DFT results

crystal; symmetry; system; theory; computed electronic band gap [eV]
CdZn2Se3; P3m1; -; DFT-r2SCAN; 1.3
HfWMo2N4; P2/m; (100) plane strained biaxially by +1.5%, remaining dimensions unchanged; DFT-PBE; 0.0